Simulation summary

Crystal; Space group; System; Functional; Remark; Result
Ni2Al3; P-3m1; Co on Al's site, the 2d Al site; r2SCAN; not checked against measurements; "relative formation energy of Co (most stable site = 0) under extreme Ni-rich conditions, at which a native defect forms at no energy cost 1.80 eV; relative formation energy of Co (most stable site = 0) under extreme Al-rich conditions, at which a native defect forms at no energy cost 3.00 eV; defect formation energy relative to the lowest-energy Co site, with chemical potentials halfway between their extremes 2.18 eV"
orthorhombic rhodium monosilicide; Pnma; Co substituting for Si (Co_{Si}); r2SCAN; not checked against measurements; "relative formation energy of Co (most stable site = 0) under extreme Rh-rich conditions, at which a native defect forms at no energy cost 0.00 eV; relative formation energy of Co (most stable site = 0) under extreme Si-rich conditions, at which a native defect forms at no energy cost 4.56 eV; defect formation energy relative to the lowest-energy Co site, with chemical potentials halfway between their extremes 1.46 eV"
orthorhombic titanium disilicide; Fddd; Co substituting for Si (Co_{Si}), a shortest, b intermediate, c longest; PBEsol; "not checked against measurements; it's magnetic in only some functionals"; "relative formation energy of Co (most stable site = 0) under extreme Ti-rich conditions, at which a native defect forms at no energy cost 0.00 eV; relative formation energy of Co (most stable site = 0) under extreme Si-rich conditions, at which a native defect forms at no energy cost 4.22 eV; defect formation energy relative to the lowest-energy Co site, with chemical potentials halfway between their extremes 1.58 eV"